First-principles data

1. InSe(0001) [P-6m2] contacted by CuTe(001) [Pmmn]: r2SCAN+rVV10 with HSE06 band edges (remark: this method failed a lab check: a barrier's change between two metals on one substrate) Schottky barrier to the conduction band 0.26 eV, Schottky barrier to the valence band 0.84 eV
2. amorphous SiO2/largely crystalline HfO2 with an oxide layer of 50% Ge and 50% Li, at 3.6×10¹⁴ cations/cm²: DFT (r2SCAN) (remark: a learned potential made the glass; this method failed its lab check) threshold voltage shift -0.476 V, added thickness 0.917 Å, energy per cation relative to the crystalline oxide -0.224 eV
3. Pt_Ni substitutional defect at the interface between NiSi(212) and Si(001), incorporated dose: 1.69x10^14 at/cm2: hybrid DFT (HSE06) (remark: an idealized interface; the same calculation in r2SCAN failed its lab check) ΔSBH for electrons (doped − undoped) 0.01 eV
4. Ta-terminated tungsten carbide-type TaN(10−11) with an Ag(111) overlayer: r2SCAN+rVV10 W<sub>sep</sub> 2.95 J m-2, W<sub>adh</sub> (upper limit 2 × metal surface energy) 2.48 J m-2, contact angle 0 deg, interfacial spacing d 2.46 Å
5. Ag<sub>3</sub>PO<sub>4</sub>(110) [P-43n]/InAs(110) [F-43m]: r2SCAN+rVV10 with HSE06 band edges valence band offset E<sub>v</sub>(Ag<sub>3</sub>PO<sub>4</sub>) − E<sub>v</sub>(InAs) -1.42 eV, conduction band offset E<sub>c</sub>(Ag<sub>3</sub>PO<sub>4</sub>) − E<sub>c</sub>(InAs) 0.06 eV
6. Zr<sub>3</sub>In/3C-SiC(100): DFT (r2SCAN) specific interfacial energy 0.64 J m-2
7. crystalline W3AlN4 on amorphous ZrO2: DFT (r2SCAN) (remark: a learned potential made the glass) work function of the separated electrode 4.441 eV, work of separation W<sub>sep</sub> without relaxation 2.074 J m-2
8. RbTmS<sub>2</sub>(10-14) [R-3m] deposited on Ba<sub>3</sub>V<sub>2</sub>O<sub>8</sub>(01-12) [R-3m]: r2SCAN+rVV10 W<sub>sep</sub> 0.69 J m-2, shortest nearest-neighbour distance across the interface 2.27 Å, interface dipole (ID) 1.03 eV
9. MoC(10−11) with a RuAl(110) overlayer: r2SCAN+rVV10 W<sub>sep</sub> 4.10 J m-2, W<sub>adh</sub> (upper limit 2 × metal surface energy) 4.10 J m-2, contact angle 59 deg, interfacial spacing d 2.11 Å
10. P-3m1 La2O3(0001) on F-43m ZnS(111)A: r2SCAN+rVV10 W<sub>sep</sub> 0.94 J m-2, shortest nearest-neighbour distance across the interface 1.99 Å, interface dipole (ID) -1.51 eV
11. polar orthorhombic hafnia-type HfO<sub>2</sub>(100) with a Mo(110) overlayer: r2SCAN+rVV10 with HSE06 band edges Schottky barrier to the conduction band 1.75 eV
12. Pt(111) on TaN-ended Ta2N(10−11) (ε-Fe2N structure): r2SCAN+rVV10 (remark: this method failed its lab check) W<sub>sep</sub> 3.79 J m-2, W<sub>adh</sub> (upper limit 2 × metal surface energy) 3.79 J m-2, contact angle 37 deg
13. Ca(111) [Fm-3m] deposited on Pt<sub>6</sub>Si<sub>5</sub>(001) [P2<sub>1</sub>/m]: r2SCAN+rVV10 W<sub>sep</sub> 2.59 J m-2, shortest nearest-neighbour distance across the interface 2.77 Å, interfacial contact potential -2.28 eV
14. Rh<sub>2</sub>S<sub>3</sub>(010) [Pbcn] contacted by BaAg<sub>2</sub>(112) [Imma]: r2SCAN+rVV10 with HSE06 band edges (remark: this method failed a lab check: a barrier's change between two metals on one substrate) Schottky barrier to the conduction band 0.62 eV, Schottky barrier to the valence band 0.52 eV
15. AlAs<sub>1−x</sub>P<sub>x</sub> (x = 0.8125)–In<sub>x</sub>Ga<sub>1−x</sub>P (x = 0.0625) heterointerface (substrate: Al<sub>0.375</sub>Ga<sub>0.625</sub>P(001)): HSE06+SOC conduction band offset E<sub>c</sub>(In<sub>0.0625</sub>Ga<sub>0.9375</sub>P) − E<sub>c</sub>(AlAs<sub>0.1875</sub>P<sub>0.8125</sub>) 0.591 eV, valence band offset E<sub>v</sub>(AlAs<sub>0.1875</sub>P<sub>0.8125</sub>) − E<sub>v</sub>(In<sub>0.0625</sub>Ga<sub>0.9375</sub>P) -0.458 eV, calculated band gap E<sub>g</sub> of AlAs<sub>0.1875</sub>P<sub>0.8125</sub> 2.050 eV, calculated band gap E<sub>g</sub> of In<sub>0.0625</sub>Ga<sub>0.9375</sub>P 2.183 eV
16. crystalline AlMo on amorphous ZrO2 with 4.5 O/nm² between them: DFT (r2SCAN) (remark: a learned potential made the glass; this method failed its lab check) metal gate effective work function 3.759 eV